[DFT (r2SCAN)] Cu48Ge7Tc [#25], (001)-oriented surface (remark: on the TcCu4Ge2 side of (001), next to Tc): barrier to splitting gaseous H2O in r2SCAN = 0.58 eV, barrier to splitting adsorbed H2O in r2SCAN = 1.04 eV, transition-state energy for splitting H2O in r2SCAN = 0.58 eV
[DFT (r2SCAN)] GaGeIrMgRh2 [#62], (001)-oriented surface (remark: on (001), with the saddle 0.20 eV below the gas): barrier to splitting gaseous H2O in r2SCAN = 0.00 eV
[DFT (r2SCAN)] Ir3Tc [#221], (111)-oriented surface (remark: on (111), nearest to Ir and Tc): barrier to splitting gaseous H2O in r2SCAN = 0.09 eV, barrier to splitting adsorbed H2O in r2SCAN = 0.82 eV, transition-state energy for splitting H2O in r2SCAN = 0.09 eV, energy of H2O's fragments side by side in r2SCAN = -0.54 eV
[DFT (r2SCAN)] Cd4Pt [#229], (110)-oriented surface (remark: on (110), O nearest to Cd, H to Pt): barrier to splitting gaseous H2O in r2SCAN = 0.38 eV, barrier to splitting adsorbed H2O in r2SCAN = 0.71 eV, transition-state energy for splitting H2O in r2SCAN = 0.38 eV
[DFT (r2SCAN)] L10 NiPt [P4/mmm], (101) surface (remark: on (101), O next to Ni, H to Pt): barrier to splitting gaseous H2O in r2SCAN = 0.32 eV, barrier to splitting adsorbed H2O in r2SCAN = 0.83 eV, transition-state energy for splitting H2O in r2SCAN = 0.32 eV
[DFT (r2SCAN)] Zr4C3N [R-3m], (01-18) surface (remark: on (01−18), with the saddle 0.53 eV below the gas): barrier to splitting gaseous H2O in r2SCAN = 0.00 eV
[DFT (r2SCAN)] Fe2P-type dinickel phosphide, (11-21)-oriented surface (remark: on the second side of (11−21), nearest to Ni): barrier to splitting gaseous H2O in r2SCAN = 0.76 eV, barrier to splitting adsorbed H2O in r2SCAN = 1.21 eV, transition-state energy for splitting H2O in r2SCAN = 0.76 eV
[DFT (r2SCAN)] BCNbTa [#63], (111)-oriented surface (remark: on (111), with the saddle 0.63 eV below the gas): barrier to splitting gaseous H2O in r2SCAN = 0.00 eV
[DFT (r2SCAN)] Ba3O9RuSn2 [#123], (001)-oriented surface (remark: on the SnO2 side of (001), with the saddle 0.78 eV below the gas): barrier to splitting gaseous H2O in r2SCAN = 0.00 eV
[DFT (r2SCAN)] C3Mo3Ti [#51], (100)-oriented surface (remark: on (100)): barrier to splitting gaseous H2O in r2SCAN = 0.00 eV
[DFT (r2SCAN)] ReW2 [#12], (001)-oriented surface (remark: on (001), next to Re): barrier to splitting gaseous H2O in r2SCAN = 0.05 eV, barrier to splitting adsorbed H2O in r2SCAN = 0.64 eV, transition-state energy for splitting H2O in r2SCAN = 0.05 eV, energy of H2O's fragments side by side in r2SCAN = -1.17 eV
[DFT (r2SCAN)] Nb3Au [P4/mmm], (001) surface (remark: on the Nb side of (001), with the saddle 0.46 eV below the gas): barrier to splitting gaseous H2O in r2SCAN = 0.00 eV